Computed values

Sc<sub>2</sub>ZnGeN<sub>4</sub> [I-4] (biaxially strained by +2.4% in the (110) plane, cell otherwise fixed) was studied in r²SCAN, where its static dielectric constant equals 12.5.
Within r²SCAN+D3(BJ), As<sub>4</sub>Se<sub>3</sub>Te<sub>3</sub> [Cm] (ε<sub>biax</sub> = -3% in the (100) plane) is found to have a lowest optical-branch frequency at the BZ center (negative for an imaginary mode) of 35.31 1/cm.
FeGaGe [F-43m] was studied in r²SCAN, where its ρ<sub>calc</sub> equals 7.460 g/cm3, its mean distance to the closest neighbouring atom equals 2.429 Å, its lattice parameter a equals 5.609 Å and its Fe-site bond length averaged over the 8 nearest neighbours equals 2.429 Å.
Cd4S3Se [I4/mmm] (-2% uniaxial strain along [100]) was studied in r²SCAN, where its strain energy per atom equals 2.902 meV atom⁻¹ and its uniaxial stress (tension positive) equals -2.283 GPa.